Simulation summary

When the MoO₂Br/Mo(110) adsorption system is calculated with optB88-vdW//rev-vdW-DF2 (remark: the same calculation in rev-vdW-DF2 missed its lab check; some starts fell apart, so it may be short-lived), the adsorption energy (negative if bound) is -5.59 eV and the formation energy (against Mo(s), HBr(g), H2O(g) and H2(g)) is -4.19 eV.
We ran rev-vdW-DF2 on SiH₃OH* on Si-terminated Mo₃Si(110) and found that its shortest bond from adsorbate Si to surface Mo is 2.67 Å, its shortest bond from adsorbate Si to surface Si is 2.76 Å, its shortest bond from adsorbate H to surface Mo is 1.81 Å, its O-H bond length within the adsorbate is 0.97 Å, its O-Si bond length within the adsorbate is 1.66 Å and its longest Si-H bond length within the adsorbate is 1.72 Å.
We ran ωB97M-V//ωB97X-D3(BJ) on the gas-phase ion-pair formation e⁻ + POCl3 → POCl2⁺ + Cl⁻ + e⁻ (remark: not checked against measurements) and found that its thermochemical threshold energy at 0 K is 8.95 eV.
We ran CCSD(T)-corrected RPA+rSE//r2SCAN+rVV10 on SiMe3(OMe) adsorbed on α-cristobalite SiO2(101) with 4.9 single silanols per nm² (coverage 0.61 per nm², intact) (remark: not checked against measurements) and found that its adsorption energy (negative if bound) is -0.74 eV.
When an O atom (bonded to 2 In, 1 Ga and 1 Zn; 2.53 Å from the defect) at an O vacancy holding one H (charge -1; as H on metal; the missing O was bonded to 1 In and 2 Ga; nearest metals Ga at 1.6 Å, In at 1.6 Å, Ga at 2.2 Å, In at 3.1 Å and Ga at 3.6 Å) in InGaZnO₄ (amorphous, quench rate = 3 K/ps) is calculated with LAK on r2SCAN geometries (remark: such values missed their lab check; a learned potential made the glass; metals trap two of the electrons, and in HSE06 such forms are almost never as stable as charge +1), the quadrupole coupling C_Q of ¹⁷O is 2.69 MHz.
We ran ωB97X-D3(BJ) on gaseous Zr(OMe)2⁻ (doublet, anion of: dimethoxozirconium) and found that its Zr-O distance (center to ligand) is 1.979 Å and its O-Zr-O angle is 178 degrees.
We ran HSE06 + one-dimensional multiphonon theory on the O vacancy in hafnon (hafnium(IV) silicate) (net spin 0 μB at charge 0 and 1 μB at charge -1) (remark: one charge is never the lowest (negative U); the carrier changes its orbital on the way; from an extrapolated curve; near or past the s-wave limit, so it only shows fast capture; depends on where the coupling is taken; such values missed their lab check badly, and real capture can be far faster) and found that its direct multiphonon capture cross-section at 300 K (electron capture at charge 0) is 4.5e-15 cm², its direct multiphonon capture cross-section at 150 K (electron capture at charge 0) is 3.5e-15 cm², its direct multiphonon capture cross-section at 450 K (electron capture at charge 0) is 4.9e-15 cm², its direct multiphonon capture coefficient at 300 K (electron capture at charge 0) is 2.1e-08 cm³/s and its activation energy of the capture cross-section near 300 K (electron capture at charge 0) is 0.01 eV.
When the aqueous cleavage of the Si-N bond of Si(NH2)3-NH2 (a cluster model of silicon nitride) by water (helped by NH4⁺) (3 further explicit waters, etchant at 1 mol/L, associative path) is calculated with ωB97M-V/SMD//B3LYP-D4 (remark: this method missed its lab check; the change with temperature is unreliable; ωB97M-V's Si-N barriers are far below those from measured etch rates), the Gibbs energy barrier at 80 °C (largest rise from the reactants or any minimum reached first) is 52.3 kJ/mol and the log10 of the Eyring rate per bond in s⁻¹ (80 °C, 1 mol/L of etchant) is 5.1.
We ran BEEF-vdW on rev-vdW-DF2 geometries on an ordered monolayer of the amine C4H11N (R-NH2 → RNH2*, R = butyl) on bare Cu(111) (4.55 molecules per nm², 1 per cell) (remark: not checked against measurements) and found that its reaction energy per molecule (from the uncoated surface and the gas, negative if favourable) is -0.54 eV and its work function of the uncoated surface is 4.98 eV.
We ran HSE06 on Cl on P's site in zinc-blende BP (F-43m) and found that its zero phonon line (electron capture at charge +2) is 1.21 eV.
We ran DD-PBE0 on HSE06 geometries on Mn substituting for Hf in monoclinic hafnium(IV) oxide (charge 0, spin 3/2, about C1 symmetry, nucleus: Mn with 6 O at 1.84 to 2.16 Å, part of the defect and with the most spin) (remark: not checked against measurements; the sign means little, as η is near 1) and found that its quadrupole coupling eQVzz/h of ⁵⁵Mn is 14.2 MHz.
We ran LC-ωPBE-D3(BJ)/SMD//B3LYP-D4 on the H₃PO₄-assisted Si(NHSiH₃)(NH₂)₂-NHSiH₃ + H2O reaction (aqueous Si–N cleavage, silicon nitride cluster model) (3 further explicit waters, etchant at 1 mol/L, associative path) (remark: this method missed its lab check; probably overstates the barrier, as another protonated group would leave first; ωB97M-V's Si-N barriers are far below those from measured etch rates) and found that its Gibbs energy barrier at 25 °C (largest rise from the reactants or any minimum reached first) is 36.9 kJ/mol and its log10 of the Eyring rate per bond in s⁻¹ (25 °C, 1 mol/L of etchant) is 6.3.